DFT results

CrSeI (P21/m), Sb substituting for Se, 1 in 8
functional: r²SCAN+rVV10
remark: doubtful
total magnetic moment per cell: 23 Bohr magnetons
highest spin moment of any atom: 3.099 Bohr magnetons

Sr2HfSnO6 (P21/c)
functional: HISS
computed largest eigenvalue gap in the neighborhood of the Fermi level: 7.012 eV
computed E$_{LUMO}$ − E$_{HOMO}$: 7.012 eV

tetragonal BiGe$_{2}$HfO$_{8}$(1 0 0) surface (I$\bar{4}$m2), d$_{slab}$ = 10.2 Å
functional: HSE06
computed bandgap: 0.00 eV

monoclinic As$_{5}$Sb$_{3}$Se$_{12}$ (Pm)
functional: rev-vdW-DF2
mean atomic volume: 25.6 Å³ per atom

cubic AuZn(0 0 1) surface (P2$_{1}$3), d$_{slab}$ = 10.0 Å
functional: HISS+SOC
near-Fermi-level density of states (DOS, window half-width ≈ 0.2 eV): 0.251 states/eV per atom

Ca6S5 (C2/m), N substituting for S (site 3 of 3), 1 in 15
functional: r²SCAN+D3(BJ)
ΔE$_{sub}$: 3.01 eV

trigonal CSc$_{2}$(10$\bar{1}$0) surface (P$\bar{3}$m1), d$_{slab}$ = 14.2 Å
functional: MS-PBEl
remark: doubtful: it includes the strain energy of another functional's geometry
surface energy: 1.55 J/m²

orthorhombic IrPtSi$_{2}$Zr$_{2}$(0 1 0) surface (Pmn2$_{1}$), d$_{slab}$ = 13.1 Å
functional: HSEsol
near-Fermi-level density of states (DOS, window half-width ≈ 0.2 eV): 0.426 states/eV per atom

tetragonal CuPdSn (I4/mmm), neutral Cu-on-Sn antisite defect (Cu$_{\mathrm{Sn}}$), 30-atom supercell
functional: SCAN
near-Fermi-level density of states (DOS, window half-width ≈ 0.4 eV): 0.389 states/eV per atom

L12 Pt$_{3}$Sn (Pm$\bar{3}$m)
functional: SCAN+rVV10
near-Fermi-level density of states (DOS, window half-width ≈ 0.4 eV): 0.331 states/eV per atom

hexagonal Fe$_{3}$PW$_{2}$ (P6$_{3}$/mmc)
functional: PBEsol
polycrystalline transverse sound velocity: 2.876 km s⁻¹
elastic Debye temperature θ$_{D}$: 423.3 K

monoclinic GaMg$_{6}$Zn (C2/m), neutral Mg-on-Zn antisite defect (Mg$_{\mathrm{Zn}}$), 32-atom simulation cell, with respect to the elemental phases
functional: PET-OMat-S (machine-learned potential)
ΔE$_{f}$: 0.12 eV

cubic ClTl(0 0 1) surface (Fm$\bar{3}$m), d$_{slab}$ = 19.0 Å
functional: GW (G0W0@r²SCAN)
computed bandgap: 4.69 eV
measured: bulk ClTl (Pm-3m): band gap = 3.22 eV (indirect)

CrNa$_{3}$O$_{4}$, slab model of the (100) surface, approximately 10 Å thick, indexed in the ordered unit cell, with S on the outermost O sites
functional: r²SCAN
ionization potential: 4.77 eV

orthorhombic Co$_{12}$MoTaTi$_{2}$ (Fmm2)
functional: r²SCAN
remark: doubtful
formation energy: -0.07 eV atom⁻¹

orthorhombic O$_{5}$Ta$_{2}$ (Pbam)
functional: BLYP
electron band mass: 0.72 m0

tetragonal PdRhY$_{2}$ (P4/mmm), Pd-site Li (Li$_{\mathrm{Pd}}$), 1/8 substitution
functional: r²SCAN
ΔE$_{sub}$: 1.77 eV

orthorhombic Cu$_{6}$Ni$_{2}$Ru (Immm)
functional: HSE06
remark: doubtful
formation energy: 0.11 eV atom⁻¹

Sr2Ni3AuSb4 (C222), As substituting for Sb (site 1 of 3), 1 in 12
functional: r²SCAN+SOC
ΔE$_{sub}$: -0.22 eV

Ba3SiO5 (I4/mcm), Ag substituting for Si, 1 in 4
functional: PBEsol
total magnetic moment per cell: 1 Bohr magnetons
highest spin moment of any atom: 0.229 Bohr magnetons

Mg2ZrNi9 (R-3m)
functional: r²SCAN
near-Fermi-level density of states (DOS, window half-width ≈ 0.4 eV): 0.861 states/eV per atom

tetragonal Au$_{4}$NiY$_{5}$ (P4/mmm)
functional: PBEsol
remark: without LO-TO splitting
highest-frequency Γ mode without LO–TO splitting: 181 cm^-1

CsRbIn2O2 (Cm)
functional: LDA
formation energy: -1.37 eV atom⁻¹

rhombohedral S$_{2}$Ta (R$\bar{3}$m), Ta-site Mn (Mn$_{\mathrm{Ta}}$), 1/8 substitution
functional: optB88-vdW
near-Fermi-level density of states (DOS, window half-width ≈ 0.4 eV): 0.494 states/eV per atom
spin polarization around the Fermi energy: 2.79 %
highest spin moment of any atom: 3.300 Bohr magnetons